Calculated properties

r2SCAN gives LaLiOS (space group P4/nmm) (remark: doubtful: it includes the strain energy of another functional's geometry) an enthalpy of formation of -2.77 eV per atom.
rev-vdW-DF2 gives NbW2VSi5 (space group Cm) an enthalpy of formation of -0.19 eV per atom.
PBE gives Al8P2As3Sb3 (space group P3m1) an enthalpy of formation of -0.34 eV per atom.
LDA gives SnPtS2Se2 (space group C2/m) (remark: doubtful: it includes the strain energy of another functional's geometry) an enthalpy of formation of -0.43 eV per atom.